Simulation summary

r2SCAN+rVV10 with HSE06 band edges predicts that the trigonal SnSe2(0001)/cubic BaO(100) heterojunction has a valence-band offset (film minus the substrate) of -0.390 eV and a conduction-band offset (film minus the substrate) of -2.35 eV. r2SCAN+rVV10 with HSE06 band edges gives F-43m BeTe(110) on Pnnm RuAs2(001), fit 2 a valence-band offset (film minus the substrate) of -0.148 eV and a conduction-band offset (film minus the substrate) of 1.24 eV. r2SCAN+rVV10 with HSE06 band edges predicts that the cubic NaCl(100)/rhombohedral Sr3P2O8(0001) heterojunction has a valence-band offset (film minus the substrate) of -0.839 eV and a conduction-band offset (film minus the substrate) of -1.69 eV. r2SCAN+rVV10 with HSE06 band edges gives the trigonal SnSe2(0001)/tetragonal CuInS2(101) heterojunction a valence-band offset (film minus the substrate) of -0.382 eV and a conduction-band offset (film minus the substrate) of -0.301 eV. r2SCAN+rVV10 with HSE06 band edges predicts that P-4m2 InGaP2(112) [zincblende (110)] on Pnma LaFeO3(100) has a valence-band offset (film minus the substrate) of 2.36 eV and a conduction-band offset (film minus the substrate) of 0.482 eV. r2SCAN+rVV10 with HSE06 band edges gives the chalcopyrite MgGeAs2(110)/cubic CaO(100) heterojunction a valence-band offset (film minus the substrate) of 1.82 eV and a conduction-band offset (film minus the substrate) of -1.98 eV. r2SCAN+rVV10 with HSE06 band edges gives P-4m2 InGaSb2(100) [zincblende (110)] on P63/mmc MoSe2(0001) a valence-band offset (film minus the substrate) of 0.840 eV and a conduction-band offset (film minus the substrate) of -0.449 eV. r2SCAN+rVV10 with HSE06 band edges predicts that the hexagonal InGaO3(11-20)/tetragonal AlInAs2(100) [zincblende (110)] heterojunction has a valence-band offset (film minus the substrate) of -2.68 eV and a conduction-band offset (film minus the substrate) of -0.782 eV.